First-principles data

CaIrP (I4_1md), (100) surface, 8.3-Å-thick slab by hybrid DFT (HSE06) -> theoretical electronic band gap 0.00 eV
diindium selenide (P6_3/mmc), (0001) surface, 5.6-Å-thick slab by DFT (LDA) -> theoretical electronic band gap 1.07 eV
Y4N2Te3 (C2/m) by HSEsol -> theoretical electronic band gap 1.53 eV
SrLa3Zn2 (P4/mmm), (101) surface, 7.2 Å film by hybrid DFT (HSE06) -> theoretical electronic band gap 0.00 eV
Li2TlAsS4 (I-42m), (100) surface, 6.6 Å film by DFT-PBEsol -> theoretical electronic band gap 1.84 eV
Ti2V3Si4 (P2_1/c), (010) surface, 12.8-Å-thick slab by hybrid DFT (HSE06) -> theoretical electronic band gap 0.00 eV
MgY2F8 (C2/m), (001) surface, 8.6-Å-thick slab by hybrid DFT (HSE06) -> theoretical electronic band gap 8.49 eV
La4Cs4Se3STe4 (R3m) by DFT-PBEsol -> theoretical electronic band gap 1.58 eV
YPtAg2 (I4/mmm) by r2SCAN+SOC -> theoretical electronic band gap 0.00 eV
SnPtS3Se (Cm), 2D slab, number of layers: 3 by DFT (LDA) -> theoretical electronic band gap 1.10 eV
BaGaAlSe4 (P4/nbm) by DFT-PBEsol -> theoretical electronic band gap 1.77 eV
lithium chloride, (110)-oriented film, t ≈ 12 Å, outermost Li atoms replaced with Na by DFT-PBEsol -> theoretical electronic band gap 3.22 eV
Ru5PdGa6 (Immm) by hybrid DFT (HSE06) -> theoretical electronic band gap 0.00 eV
CdBr2 (R-3m), sheet, 3 layers by MVS -> theoretical electronic band gap 4.41 eV
TlSbTeO6 (P312), (11-20) surface, 7.9 Å film by DFT (r2SCAN) -> theoretical electronic band gap 2.69 eV
TiPtSi2 (Pmn2_1), (100) surface, 10.0-Å-thick slab by HISS+SOC -> theoretical electronic band gap 0.00 eV